r2SCAN predicts that tetragonal VWRu (P4/nmm) has a reflectance (λ = 450 nm) of 62 %, a reflectance (λ = 550 nm) of 64 %, a reflectance (λ = 633 nm) of 66 % and a reflectance (λ = 650 nm) of 67 %.

r2SCAN predicts that rhombohedral Sc<sub>4</sub>Rh<sub>2</sub>CuZn (R-3m) has a reflectance (λ = 450 nm) of 34 %, a reflectance (λ = 550 nm) of 36 %, a reflectance (λ = 633 nm) of 42 % and a reflectance (λ = 650 nm) of 43 %.

r2SCAN gives cubic ZrCo<sub>4</sub>Al (F-43m) a reflectance (λ = 450 nm) of 52 %, a reflectance (λ = 550 nm) of 55 %, a reflectance (λ = 633 nm) of 59 % and a reflectance (λ = 650 nm) of 60 %.

r2SCAN gives tetragonal Rb<sub>2</sub>AgCl<sub>2</sub>F<sub>2</sub> (I4/mmm) a reflectance (λ = 450 nm) of 7 %, a reflectance (λ = 550 nm) of 7 %, a reflectance (λ = 633 nm) of 7 % and a reflectance (λ = 650 nm) of 7 %.

r2SCAN predicts that tetragonal Sr<sub>2</sub>Zn<sub>5</sub>Ga<sub>3</sub> (P-4m2) has a reflectance (λ = 450 nm) of 58 %, a reflectance (λ = 550 nm) of 58 %, a reflectance (λ = 633 nm) of 66 % and a reflectance (λ = 650 nm) of 65 %.

r2SCAN predicts that tetragonal Zr<sub>2</sub>CuIn (P4/mmm) has a reflectance (λ = 450 nm) of 43 %, a reflectance (λ = 550 nm) of 47 %, a reflectance (λ = 633 nm) of 50 % and a reflectance (λ = 650 nm) of 52 %.

r2SCAN gives tetragonal LaZrIr (P4/nmm) a reflectance (λ = 450 nm) of 45 %, a reflectance (λ = 550 nm) of 43 %, a reflectance (λ = 633 nm) of 51 % and a reflectance (λ = 650 nm) of 51 %.

r2SCAN gives orthorhombic Ru<sub>2</sub>GeSb (Pmc2<sub>1</sub>) a reflectance (λ = 450 nm) of 46 %, a reflectance (λ = 550 nm) of 49 %, a reflectance (λ = 633 nm) of 47 % and a reflectance (λ = 650 nm) of 47 %.

r2SCAN predicts that monoclinic Ta<sub>3</sub>Nb<sub>7</sub> (C2/m) has a reflectance (λ = 450 nm) of 52 %, a reflectance (λ = 550 nm) of 48 %, a reflectance (λ = 633 nm) of 50 % and a reflectance (λ = 650 nm) of 52 %.

r2SCAN gives rhombohedral Sc<sub>5</sub>Ti<sub>3</sub>N<sub>8</sub> (R-3m) a reflectance (λ = 450 nm) of 23 %, a reflectance (λ = 550 nm) of 20 %, a reflectance (λ = 633 nm) of 8 % and a reflectance (λ = 650 nm) of 8 %.

r2SCAN gives SrMg2Ag9 (R-3m) a reflectance (λ = 450 nm) of 80 %, a reflectance (λ = 550 nm) of 85 %, a reflectance (λ = 633 nm) of 88 % and a reflectance (λ = 650 nm) of 88 %.

r2SCAN gives tetragonal BaMgPt (P4/nmm) a reflectance (λ = 450 nm) of 40 %, a reflectance (λ = 550 nm) of 46 %, a reflectance (λ = 633 nm) of 57 % and a reflectance (λ = 650 nm) of 58 %.

r2SCAN predicts that Ag3In2SbSe6 (P-3m1) has a reflectance (λ = 450 nm) of 50 %, a reflectance (λ = 550 nm) of 42 %, a reflectance (λ = 633 nm) of 41 % and a reflectance (λ = 650 nm) of 42 %.

r²SCAN+rVV10 gives monoclinic Sc<sub>6</sub>Bi<sub>5</sub>Sb (C2/m) a reflectance (λ = 450 nm) of 47 %, a reflectance (λ = 550 nm) of 46 %, a reflectance (λ = 633 nm) of 47 % and a reflectance (λ = 650 nm) of 47 %.

r2SCAN gives tetragonal SrCaLa<sub>2</sub>Rh (P4/mmm) a reflectance (λ = 450 nm) of 46 %, a reflectance (λ = 550 nm) of 56 %, a reflectance (λ = 633 nm) of 56 % and a reflectance (λ = 650 nm) of 55 %.

r2SCAN predicts that orthorhombic NbRuPtCu (Pmmm) has a reflectance (λ = 450 nm) of 64 %, a reflectance (λ = 550 nm) of 64 %, a reflectance (λ = 633 nm) of 64 % and a reflectance (λ = 650 nm) of 64 %.